DFT results

According to r2SCAN+rVV10, polar orthorhombic (Pca21) ZrO2 ((101) film at +1% biaxial strain, uniform polarization reversal with the polar and spacer layers swapping roles) has a mean travel of the anions relative to the cations of 0.556 Å and an effective charge of an anion over its travel of -1.96 e. At the r2SCAN ΔSCF on r2SCAN+rVV10 geometries level, a surface O atom (bonded to 2 Hf, and to Zr of the adsorbate; 0.1 Å above the adsorbate-free surface's top heavy atom) beside intact adsorbed ZrCl4 on bare monoclinic HfO2(001) (coverage 0.95 per nm²) (remark: its lab check passed, but had no case like this; the surface is metastable, as it has a lower form; partly dissociated, with a bond stretched by over 18%; a bond of the surface opens) shows a core-level O 1s binding energy (from the vacuum level of the adsorbate-free surface, calibrated to one measured line) of 535.58 eV, a core-level O 1s binding-energy shift (relative to the substrate's own line) of -0.47 eV, an initial-state part of the O 1s shift (relative to the substrate's own line) of -0.37 eV and a final-state (screening) part of the O 1s shift (relative to the substrate's own line) of -0.10 eV. At the HSE06-D3//r2SCAN+rVV10 level, Hf(NMe2)4 adsorbed on bare anatase TiO2(001) (coverage 0.78 per nm², reacted: split into HfC6H18N3 (on O and Ti) and C2H6N (on Ti), 1 Hf-N bond opened) (remark: not checked against measurements; the real surface's reconstruction is left out; the surface is metastable, as it has a lower form; other products may be lower) shows a reactive adsorption energy from the gas (negative if exothermic) of -5.53 eV. At the r2SCAN on r2SCAN+rVV10 geometries level, the reaction Si-N + H2 → Si-H + H-N of one molecule with one Si-N bond in glassy Hf$_2$Si$_2$O$_5$N$_2$ (cleavage of one typical 1.69 Å bond between the attacked Si (bonded to 2 O, 2 N) and N (bonded to 3 Si, at 120° and 151° to the cleaved bond)) (remark: the same calculation in r2SCAN+rVV10 missed its lab check on reaction energies; a learned potential made the glass; other bonds change too; the search is unsure in glasses with a metal; the attacked bond doesn't fully break) shows a reaction energy (from the free gas and the empty glass, negative if favourable) of 1.60 eV. At the r2SCAN on HSE06 geometries level, $\mathrm{Bi_{Si}}$ in sinoite (disilicon dinitride oxide) (charge -2, spin 1/2, about C1 symmetry, nucleus: N with 2 Si at 1.67 to 1.68 Å and 1 Bi at 2.24 Å, 2.24 Å from the atom with the most spin) (remark: this charge is never the stable one; in a test radical the isotropic part was over 25% off the all-electron value) shows an isotropic ¹⁴N hyperfine coupling a of 11.7 MHz and an axial ¹⁴N hyperfine coupling b (A∥ = a + 2b) of 1.88 MHz. At the rev-vdW-DF2 on r2SCAN+rVV10 geometries level, the reaction Si-O + NH3 → Si-NH2 + H-O of one molecule with one Si-O bond in glassy Y$_2$Si$_2$O$_7$ (for cleavage of one typical Si–O bond of length 1.64 Å, Si center bound to 4 O, departing O bound to 2 Si and 1 Y, angles at O of 101° and 121° to the bond) (remark: not checked against measurements; a learned potential made the glass; other bonds change too; the search is unsure in glasses with a metal; includes a lasting rearrangement of the glass) shows an energy of the molecule beside the bond before it reacts (relative to the free gas and the empty glass) of 2.16 eV. According to r2SCAN+rVV10, the band of the rock of CH3 bonded to C (mixed with the C-C stretch of CH3 bonded to C; the 3rd highest in wavenumber of 5 such; 5 modes per cell) at the reacting site after the step Si-H* + Mo(NtBu)2(NMe2)2 → Si-Mo(NtBu)2(NMe2)* + HNMe2 on H-saturated Si(100)-2×1 (two H per dimer, one on each Si) (slab model with a cell area of 1.2 nm²) (remark: not checked against measurements; the product may have lower forms) has an infrared intensity (per cell, field normal to the surface) of 0.1 km/mol. At the r2SCAN+rVV10//rev-vdW-DF2 level, the decomposition of adsorbed Ir(acac)3 to adsorbed Ir(acac)2 and adsorbed acetylacetonate on the iridium (111) surface precovered with 11.2 aluminum atoms per square nanometer (1.61 nm² cell, acac: acetylacetonate) (remark: the same calculation in rev-vdW-DF2 missed its lab check on clean surfaces' barriers; the surface itself rearranges; the layer rearranges into a higher form than its reference, and a lower one may exist; the search may have missed a lower arrangement of the layer; the clean surface was searched harder than the layer; DFT didn't follow the whole path; the clean surface's value is doubtful; it binds differently on the clean surface) shows an energy of the transition state less that on the clean surface, both relative to the gas of -2.17 eV. At the DFT-HSE06 level, $\mathrm{Re_{Sr}}$ in cubic perovskite strontium titanate (remark: spin-orbit coupling matters here, and is left out; less sure for a partly filled d or f shell; an unsure finite-size correction; the host's gap is unsure) shows a transition level above valence band (+5/+4) of 1.58 eV and a transition level below conduction band (+5/+4) of 1.75 eV. At the HSE06+D3(BJ) level, an O vacancy with 2 N in place of 2 O beside it near the interface of amorphous Al2O3 on monolayer MoS2 (z = 1.5 Å into amorphous Al$_2$O$_3$, with z = 0 at interface 1) (remark: one site in one model; its depth differs with its charge) shows a net spin moment (charge state +3) of 1 μB and a largest Hirshfeld spin of one atom, on N (charge state +3) of 0.66 μB. At the DFT-HSE06 level, the $\mathrm{Mg_{Si}}$–$\mathrm{Ti_{Si}}$ pair in 4H-silicon carbide (4H polytype, charge -1, spin 1/2, on the quasi-cubic site of Si and the quasi-cubic site of Si, about C1 symmetry, nucleus: Ti with 4 C at 1.92 to 2.03 Å, part of the defect, 4.97 Å from the atom with the most spin) (remark: not checked against measurements) shows a quadrupole coupling eQVzz/h of ⁴⁷Ti of -18.8 MHz and a field-gradient asymmetry η of 0.76. At the DFT-HSE06 level, the Cl dopant at the O site of amorphous Ga-Zn-O with cation ratio Ga:Zn = 1:1 (in place of an O atom that was bonded to Ga at 1.86 and 1.87 Å and Zn at 1.93 Å, Fermi level at the bottom of the conduction band, with 1/2 Cl$_2$ and 1/2 O$_2$ as references) (remark: a learned potential made the glass; not checked against measurements; one site in one model) shows a formation energy (charge +1) of 1.89 eV. According to r2SCAN with semicore states, an O atom (bonded to 2 Ga and 1 Zn at 1.84 to 1.93 Å) in amorphous oxide with a metal composition of In:Ga:Zn = 2:1:2 (defect-free quenched configuration #6) (remark: such values missed their lab check; a learned potential made the glass) has a quadrupole coupling C_Q of ¹⁷O of 4.70 MHz. At the DD-PBE0 on HSE06 geometries level, Ge on C's site next to a vacancy of C in C (Fd-3m) (charge 0, spin 1, about D3d symmetry, nucleus: Ge with 6 C at 2.02 to 2.03 Å, part of the defect, 2.02 Å from the atom with the most spin) (remark: the isotropic part lacks core polarization) shows an isotropic ⁷³Ge hyperfine coupling a of 49.4 MHz and an axial ⁷³Ge hyperfine coupling b (A∥ = a + 2b) of -0.85 MHz. According to HISS, a near-interface O vacancy in a-Al$_2$O$_3$/β-Ga$_2$O$_3$($\bar{2}$01) (3.4 Å from interface 1 in a-Al$_2$O$_3$, coordinated by 3 Al) (remark: one site in one model; a lower structure may be missing; the same calculation in HSE06 missed its lab check) has an effective correlation energy U (charge +1) of -0.88 eV. At the HISS level, N on O's site with added F near the interface of amorphous Al2O3 on amorphous InGaZnO4 (6.5 Å into the amorphous InGaZnO4 from interface 1) (remark: one site in one model; a metastable level in HSE06; includes a wider rearrangement of the stack; its depth differs with its charge; the same calculation in HSE06 missed its lab check) shows a transition level above valence band of amorphous InGaZnO4 (+3/+2) of 1.94 eV and a transition level above valence band of amorphous InGaZnO4 (-1/-2) of 2.08 eV. At the r2SCAN+rVV10//rev-vdW-DF2 level, the reaction CO2* → CO* + O* on Al-terminated Ni2Al3(10-11) (remark: the same calculation in rev-vdW-DF2 missed its lab check) shows an activation barrier from the adsorbed reactant of 0.69 eV and an energy of the transition state relative to the gas-phase reactant of -1.37 eV. According to HSE06 ΔSCF, a Ga atom (bonded to 3 N at 1.97 to 2.08 Å and 1 Ga at 2.67 Å; 1.8 Å from the defect's centre; 3.5 Å into the GaN from the interface at the Ga face (0001) of GaN) at an N vacancy (charge -1; 4.2 Å into the GaN from the interface at the Ga face (0001) of GaN) in a stack of pseudomorphic Al0.25Ga0.75N on GaN(0001) (remark: atoms' shifts narrowly missed their lab check; one small model of the interface; the alloy is an ordered stand-in) has a core-level Ga 2p binding-energy shift (relative to the same atom without the defect) of -0.86 eV. According to r2SCAN+rVV10, the reaction N(surface) + 3 HCl(g) → 3 Cl(surface) + NH3(g) on NbN(100), initially unterminated, after 1.3 N/nm² were exchanged for 3 Cl each (in-plane supercell area: 0.78 nm2) (remark: not checked against measurements) has a mean reaction energy (from zero up to this coverage) of -4.02 eV. At the rev-vdW-DF2 level, the reaction Ti(N(CH3)2)3(Cp)* → Ti(N(CH3)2)3* + (Cp)* on Si-terminated C54-TiSi2(111) precovered with 8.8 Si per nm² (1.82 nm² cell) (remark: the search may have missed a lower arrangement of the layer) shows a Ti-C distance in the transition state (breaking bond) of 3.10 Å, a magnitude of the transition state's imaginary frequency (rigid slab) of 22 cm-1, a net Bader charge on the adsorbate in the transition state of 0.01 e and a zero-point correction to the forward barrier of -0.11 eV. At the ωB97M-V/C-PCM//B3LYP-D4 level, Si-Ge bond oxidation in an aqueous medium with ClO⁻ as the oxidant (SiGe represented by a SiH$_2$(OH)-GeH$_3$ cluster) (etchant conc. 1 M, single-step oxidation, 3 added explicit H₂O) (remark: this method missed its lab check; only the oxidant's O transfer was searched, and its Cl transfer may be much faster; ωB97M-V's barriers for Ge and SiGe are far above those from measured etch rates) shows a Gibbs energy barrier at 25 °C (largest rise from the reactants or any minimum reached first) of 32.5 kJ/mol and a log10 of the Eyring rate per bond in s⁻¹ (25 °C, 1 mol/L of etchant) of 7.1. According to DFT-PBEsol, a (001) superlattice of perovskite BaTiO3 and BaZrO3 (1 and 1 cation planes in turn, stress-free, space group Amm2, pseudocubic axes a ≤ b, single domain at 0 K and fixed strain) (remark: the same calculation in r2SCAN+rVV10 missed its lab check; the cell is polar, so this may be a frozen ferroelectric's response; its symmetry isn't settled) has a permittivity between fields of ±1 MV/cm (normal to the layers) of 62.0, a polarization induced by 1 MV/cm (normal to the layers) of 5.40 μC/cm² and an energy density stored at 1 MV/cm (normal to the layers) of 2.67 J/cm³. At the PW6B95-D3(BJ)//ωB97X-D3(BJ) level, the reactant adduct of the vapor-phase abstraction step ScBr$_3$ + SiCl$_3$ → ScBr$_2$ + SiBrCl$_3$ (spin doublet) (remark: not checked against measurements) shows an enthalpy at 298 K relative to the separated reactants of -73.3 kJ/mol. At the r2SCAN molecular dynamics level, one impact of a neutral 35 eV Ar atom on amorphous SiO2 with 1.4 free OH per nm² (incident along the normal, on a line that passes 0.34 Å from O 0.6 Å below the top and 1.46 Å from Si 1.2 Å below the top, slab at 0 K) (remark: one trajectory, not a mean; a learned potential made the glass) shows a greatest depth of the Ar (below the host's highest atom, negative above it) of 3.67 Å, a closest approach of the projectile to any H atom of 2.36 Å, a closest approach of the projectile to any O atom of 1.55 Å and a closest approach of the projectile to any Si atom of 1.90 Å.